wurtzite GaN (P63mc, #186), pair made of a Si-for-Ga substitution and a Li-for-Ga substitution, charge 0, spin 1/2, about Cs symmetry, nucleus: N with 3 Ga at 1.94 Å, with the most spin; DD-PBE0 on HSE06 geometries; isotropic part of the nitrogen-14 hyperfine tensor: 26.4 MHz; nitrogen-14 anisotropic hyperfine parameter (A∥ − a)/2: 35.3 MHz; e²Qq/h (¹⁴N): 4.11 MHz; N↑ − N↓ in the atom's Voronoi cell: 0.758 electrons
the aqueous cleavage of the Si-Si bond of SiH3-SiH3 (a cluster model of silicon) by NH2O⁻, 3 further explicit waters, etchant at 1 mol/L, associative path; ωB97M-V/C-PCM//B3LYP-D4 (remark: this method missed its lab check; no saddle was found, so a constrained structure stands in for it); ΔG_TS1 relative to the sum of the isolated reactants (Si–O bond making, T = 25 °C): 21.2 kJ mol⁻¹
bare Si(100), with buckled dimers (p(2×2)), one impact of a neutral 50 eV Ne atom, incident along the normal, aimed at a point 0.1 Å from the highest Si atom, on a line that passes 0.10 Å from Si at the top and 1.82 Å from Si 1.4 Å below the top, slab at 0 K; PBEsol on r²SCAN geometries (remark: not checked against measurements; the pseudopotentials make the closest collision's repulsion too low; the slab is thin for this impact; not converged with the k-mesh; one trajectory, not a mean); E_final − E_initial (relaxed slab + outgoing species at rest vs. untouched slab + free projectile): 7.59 eV
vapor-phase ligand metathesis of SiF2(CH3)2 with Al(CH3)3 giving SiF(CH3)3 and Al(CH3)2F; PW6B95-D3(BJ)//ωB97X-D3(BJ) (remark: not checked against measurements); activation enthalpy at 298 K relative to the separated reactants on the singlet surface: 50.4 kJ mol⁻¹
bare Ta(110), surface Ta atom (bonded to H and 10 Ta; level with the adsorbate-free surface's top heavy atom; one of 2 alike) beside reacted C2H4 (split into C2H2 (on Ta) and 2 × H (on Ta)), coverage 0.81 per nm²; r²SCAN ΔSCF on r²SCAN+rVV10 geometries (remark: other products may be lower); Ta 4f7/2 binding energy (referenced to the Fermi level, calibrated to one measured line): 21.93 eV; Ta 4f7/2 core-level shift with respect to the substrate line: 0.36 eV; Ta 4f7/2 XPS shift due to initial-state effects, measured from the substrate's own peak: 0.45 eV; final-state component of the Ta 4f7/2 CLS (referenced to the substrate line): -0.09 eV
Al3 Ta1 (I4/mmm, #139), tI8 D0₂₂, shear loading on (001) toward [110], all other stresses relaxed; r²SCAN (remark: past the first instability in r2SCAN); τ_true at shear strain γ = 21%: 17.6 GPa; τ_true at shear strain γ = 24.5%: 17.8 GPa; τ_true at shear strain γ = 28%: 17.6 GPa; τ_true at shear strain γ = 31.5%: 17.5 GPa; τ_true at shear strain γ = 35%: 17.0 GPa
*MoOCl3 → *MoCl3 + *O on Mo(110) predosed with chlorine to 8.0 atoms nm⁻², 1.12 nm² of surface per periodic cell; harmonic transition-state theory on rev-vdW-DF2 (remark: this method missed its lab check on clean surfaces' barriers; the layer rearranges into a higher form than its reference, and a lower one may exist; may be too fast, as any rise to the separated fragments isn't counted); log₁₀ of the forward rate constant kf (s⁻¹) at 200 °C: 3.9; log₁₀ of the forward rate constant kf (s⁻¹) at 300 °C: 5.5; log₁₀ of the forward rate constant kf (s⁻¹) at 400 °C: 6.6; log10(sr) at 300 °C, with sr the reactive sticking coefficient without blocking by the layer: -6.5
aqueous oxidation of the Si-As bond of SiH2(OH)-AsH2 (a cluster model of arsenic-doped silicon) by H2O2 with NH3, 3 more explicit waters, c(etchant) = 1 mol/L, etchant preassembled, oxidation in multiple steps; LC-ωPBE-D3(BJ)/SMD//B3LYP-D4 (remark: this method missed its lab check; the change with temperature is unreliable); log10 of the reaction rate per bond in 1/s from the Eyring equation at 80 °C with the preassociated etchant complex at 1 M: 0.1
amorphous mixed oxide of indium, gallium and zinc in the atomic proportions 3:2:1, In atom (bonded to 5 O; to 6 O without the defect; 3.96 Å from the defect) at interstitial H (charge +1; as a hydroxyl; nearest metals Ga at 2.4 Å, In at 2.6 Å, Ga at 2.7 Å, Ga at 3.1 Å and Ga at 3.2 Å); r²SCAN (remark: such values missed their lab check, which had only other elements; a learned potential made the glass; includes a lasting rearrangement of the glass); nuclear quadrupole interaction constant C_Q(¹¹⁵In): 409 MHz; quadrupole asymmetry parameter η: 0.43
gaseous SiF2, name: silicon difluoride; G0W0@ωB97X-D3(BJ)//ωB97X-D3(BJ) (remark: not checked against measurements); IE of occupied level 7, numbered from the top with degenerate levels merged: 37.6 eV
a single Au adatom on monolayer h-BN under 3% of biaxial tension; HSE06//r²SCAN+rVV10 (remark: the same calculation in r2SCAN+rVV10 missed its lab check on barriers); minimum activation energy for surface diffusion by hopping: 0.020 eV
NH2 adsorbed on α-cristobalite SiO2(101) with 4.9 Si-H per nm², associative (non-dissociative) adsorption at 0.61 nm⁻²; ωB97M-V//r²SCAN+rVV10 (remark: not checked against measurements; at best metastable, as a reacted form is lower in r2SCAN+rVV10); E_ads (negative for stable adsorption): -0.13 eV